Calculated properties

CoPd3Si8 [Pmmm]
functional: MACE-MPA-0 (machine-learned potential)
volume per atom: 15.4 A^3/atom

Mn2NiS2Se [P3m1], -1% biaxial strain in the (11-20) plane
functional: PBEsol
remark: doubtful
magnetization M: 1.22 μB/atom

SrPbZrTiO6 [P4mm], -3% uniaxial strain along [001]
functional: GLLB-SC
computed Eg (direct): 4.112 eV

TiNbN2 [I41/amd]
functional: LDA
D_calc: 7.195 g/cc
average nearest-neighbor distance: 2.102 Å
a: 4.272 Å
c-axis lattice parameter: 8.537 Å
shortest interatomic distance involving Nb: 2.136 Å

ordered W0.5Mo0.5O2 [P-6m2]
functional: HSE06@PBE
computed bandgap: 1.22 eV

Al4C2Ge [R3m], at 16 GPa
functional: LDA
density of states within about 0.2 eV of the Fermi energy: 0.357 states/eV per atom

In8SSeTe6 [Cmm2], at 1.5 GPa
functional: PBE
longest In–neighbour distance in the first coordination sphere: 3.557 Å
dilatation ΔV/V: -6.628 %

Ga7P4Sb3 [Cm], Cm order with 57% unlike pairs
functional: PET-OMAD-S+D3(BJ) (machine-learned potential)
energy per atom referenced to the Cm-ordered phase with 52% unlike pairs: -6.219 meV per atom

B2 AlNi [Pm-3m]
functional: r2SCAN
remark: doubtful: it includes the strain energy of another functional's geometry
ΔHf: -0.67 eV per atom
experiment: formation enthalpy -28.1 kcal/mol, or -0.609 eV/atom (298 K)

AsLi2S4Sc [C2/m]
functional: r2SCAN
volume per atom: 17.9 A^3/atom

HfW [Pm-3m]
functional: r2SCAN
D_calc: 16.45 g/cc
average nearest-neighbor distance: 2.875 Å
a: 3.320 Å
shortest interatomic distance involving W: 2.875 Å

PbSi3C3Sn [P3m1], -1.5% uniaxial strain along [11-20]
functional: LDA
remark: doubtful: the cells may differ in a second way, such as a distortion that only some of them made, so their differences needn't come from the stated change
density of states within about 0.4 eV of the Fermi energy: 0.199 states/eV per atom